Calculated properties

crystal  symmetry  case  method  result
Ru3Al4  R-3m  -  DFT-r2SCAN  atomic volume 14.7 Å³/atom
LaTaO4  I4_1/a  at a pressure of 5 GPa  DFT-HSE06  calculated direct gap Eg,dir 6.483 eV
BaV4O6  P4/mmm  -  DFT-r2SCAN  atomic volume 10.9 Å³/atom
Pd8Sn3Pb  Pm  -  DFT-r2SCAN  atomic volume 17.2 Å³/atom
Ba2Zn2PBiO  Cm  -  r²SCAN0  calculated energy band gap 1.65 eV
C10H10Cl2CdN6O2  P-1  ε_biax = +2.4% in the (001) plane  rVV10  atomic volume 11.1 Å³/atom
Y3Sb2Bi  P-3m1  -  PET-OMat-S (machine-learned potential)  formation enthalpy -1.07 eV per atom
In2Ga2SeTe3  R3m  ε_biax = -3.6% in the (0001) plane  DFT-r2SCAN  cell length a 4.078 angstrom; unit-cell edge length c 42.78 angstrom; density 6.717 g cm⁻³; avg. NN distance rNN 2.919 angstrom; minimum distance from In to its nearest neighbors 2.818 angstrom; d_max from In to its first coordination shell 3.064 angstrom